Compound & System & Method & Remark & Result \\
\hline
amorphous In-Zn-O with In:Zn = 1:1 & Zn atom (bonded to 4 O; 3.79 Å from the defect) at an O vacancy (charge 0; the missing O was bonded to 2 In and 1 Zn; nearest metals In at 1.7 Å, Zn at 2.0 Å, In at 2.2 Å, In at 3.1 Å and Zn at 3.8 Å) & HSE06 on r2SCAN geometries & such values missed their lab check; a learned potential made the glass & quadrupole coupling C_Q of ⁶⁷Zn 20.2 MHz \\
amorphous In-Ga-Zn oxide (In:Ga:Zn = 2:2:1) & Zn atom (bonded to 4 O; 3.10 Å from the defect) at interstitial H (charge +1; as a hydroxyl; nearest metals In at 2.3 Å, In at 2.6 Å, In at 2.7 Å, In at 2.7 Å and Ga at 3.0 Å) & LAK on r2SCAN geometries & such values missed their lab check; a learned potential made the glass; includes a lasting rearrangement of the glass & quadrupole coupling C_Q of ⁶⁷Zn 20.1 MHz \\
amorphous In-Zn-O with In:Zn = 1:3 & Zn atom (bonded to 4 O at 1.93 to 2.03 Å), pristine structure from quench run 3 & LAK on r2SCAN geometries & such values missed their lab check; a learned potential made the glass & quadrupole coupling C_Q of ⁶⁷Zn 16.3 MHz \\
a-InGaZnO4 (cooling rate 3 K/ps) & Zn atom (bonded to 4 O; to 5 O without the defect; 3.56 Å from the defect) at an O vacancy holding two H (charge +2; as one H on metal and a hydroxyl; the missing O was bonded to 2 In and 1 Ga; nearest metals Ga at 1.9 Å, In at 2.0 Å, In at 2.3 Å, Ga at 3.3 Å and Zn at 3.6 Å) & LAK on r2SCAN geometries & such values missed their lab check; a learned potential made the glass & quadrupole coupling C_Q of ⁶⁷Zn -26.4 MHz \\
amorphous In-Zn-O with In:Zn = 1:5 & Zn atom (bonded to 4 O; 3.13 Å from the defect) at an O vacancy (charge +2; the missing O was bonded to 4 Zn; nearest metals Zn at 1.7 Å, Zn at 2.1 Å, Zn at 2.9 Å, Zn at 2.9 Å and Zn at 3.0 Å) & HSE06 on r2SCAN geometries & such values missed their lab check; a learned potential made the glass & quadrupole coupling C_Q of ⁶⁷Zn 20.4 MHz \\
amorphous In-Ga-Zn oxide (In:Ga:Zn = 3:1:1) & Zn atom (bonded to 4 O; 3.79 Å from the defect) at an O vacancy (charge 0; the missing O was bonded to 3 In and 1 Ga; nearest metals Ga at 1.6 Å, In at 1.8 Å, In at 2.4 Å, In at 2.7 Å and In at 3.4 Å) & HSE06 on r2SCAN geometries & such values missed their lab check; a learned potential made the glass & quadrupole coupling C_Q of ⁶⁷Zn -32.3 MHz \\
amorphous Ga-Zn-O with Ga:Zn = 1:1 & Zn atom (bonded to 4 O; 3.70 Å from the defect) at an O vacancy holding one H (charge -1; as H on metal; the missing O was bonded to 3 Ga; nearest metals Ga at 1.8 Å, Ga at 1.9 Å, Ga at 2.3 Å, Zn at 3.1 Å and Zn at 3.2 Å) & LAK on r2SCAN geometries & such values missed their lab check; a learned potential made the glass; metals trap two of the electrons, and in HSE06 such forms are almost never as stable as charge +1 & quadrupole coupling C_Q of ⁶⁷Zn 22.7 MHz \\
amorphous In-Ga-Zn oxide (In:Ga:Zn = 1:1:4) & Zn atom (bonded to 4 O at 1.88 to 2.08 Å) (the highest in coupling of 3 such), defect-free, quenched sample 2 & LAK on r2SCAN geometries & such values missed their lab check; a learned potential made the glass & quadrupole coupling C_Q of ⁶⁷Zn 22.7 MHz \\
a-In–Ga–Zn–O with cation ratio In:Ga:Zn = 1:1:2 & Zn atom (bonded to 4 O; 3.77 Å from the defect) at interstitial H (charge -1; as H on metal; nearest metals Zn at 1.7 Å, In at 1.9 Å, Zn at 3.2 Å, Ga at 3.3 Å and Ga at 3.3 Å) & HSE06 on r2SCAN geometries & such values missed their lab check; a learned potential made the glass; usually not the lowest form at this charge & quadrupole coupling C_Q of ⁶⁷Zn -24.6 MHz \\
a-In–Ga–Zn–O with cation ratio In:Ga:Zn = 1:4:1 & Zn atom (bonded to 3 O; to 4 O without the defect; 3.89 Å from the defect) at an O vacancy holding two H (charge 0; as two H on metals; the missing O was bonded to 1 In and 2 Ga; nearest metals Ga at 2.1 Å, Ga at 2.4 Å, In at 2.5 Å, Ga at 2.9 Å and Ga at 3.3 Å) & HSE06 on r2SCAN geometries & such values missed their lab check; a learned potential made the glass & quadrupole coupling C_Q of ⁶⁷Zn 41.4 MHz \\
a-In–Ga–Zn–O with cation ratio In:Ga:Zn = 1:3:2 & Zn atom (bonded to 4 O; to 5 O without the defect; 3.65 Å from the defect) at an O vacancy (charge 0; the missing O was bonded to 2 Ga and 1 Zn; nearest metals Ga at 1.5 Å, Ga at 1.8 Å, Zn at 2.7 Å, Ga at 3.4 Å and Zn at 3.5 Å) & r²SCAN & such values missed their lab check; a learned potential made the glass & quadrupole coupling C_Q of ⁶⁷Zn 13.9 MHz; field-gradient asymmetry η 0.18 \\
amorphous Ga-Zn oxide (Ga:Zn = 1:5) & Zn atom (bonded to 4 O at 1.93 to 2.11 Å) (the higher in coupling of 2 such), defect-free, quenched sample 1 & HSE06 on r2SCAN geometries & such values missed their lab check; a learned potential made the glass & quadrupole coupling C_Q of ⁶⁷Zn 29.9 MHz \\
a-In–Ga–Zn–O with cation ratio In:Ga:Zn = 5:1:3 & Zn atom (bonded to 4 O; 3.27 Å from the defect) at an O vacancy (charge 0; the missing O was bonded to 2 In and 1 Zn; nearest metals In at 1.4 Å, In at 2.1 Å, Zn at 2.2 Å, In at 3.2 Å and Zn at 3.3 Å) & LAK on r2SCAN geometries & such values missed their lab check; a learned potential made the glass & quadrupole coupling C_Q of ⁶⁷Zn -18.5 MHz \\
amorphous In-Ga-Zn oxide (In:Ga:Zn = 5:1:6) & Zn atom (neighbours O at 1.97, 1.97, 1.98 and 2.11 Å; nearest metal Zn at 2.79 Å; 2.51 Å from the defect) at an O vacancy (charge +2; the missing O was bonded to 1 In and 3 Zn; nearest metals Zn at 1.8 Å, Zn at 2.4 Å, Zn at 2.5 Å, Zn at 2.9 Å and In at 3.2 Å) & HSE06 on r2SCAN geometries & such values missed their lab check; a learned potential made the glass & quadrupole coupling C_Q of ⁶⁷Zn 21.1 MHz; field-gradient asymmetry η 0.68 \\
amorphous In-Zn-O with In:Zn = 1:2 & Zn atom (neighbours O at 1.95, 1.99 and 2.18 Å; H at 1.55 Å; nearest metal Zn at 2.73 Å; 1.55 Å from the defect) at interstitial H (charge -1; as H on metal; nearest metals Zn at 1.5 Å, In at 2.2 Å, Zn at 2.5 Å, In at 2.6 Å and Zn at 2.8 Å) & LAK on r2SCAN geometries & such values missed their lab check; a learned potential made the glass; usually not the lowest form at this charge; includes a lasting rearrangement of the glass & quadrupole coupling C_Q of ⁶⁷Zn 29.1 MHz; field-gradient asymmetry η 0.64 \\
amorphous In-Zn-O with In:Zn = 2:1 & Zn atom (bonded to 4 O at 1.88 to 2.02 Å), pristine structure from quench run 2 & r²SCAN & such values missed their lab check; a learned potential made the glass & quadrupole coupling C_Q of ⁶⁷Zn 18.4 MHz; field-gradient asymmetry η 0.87 \\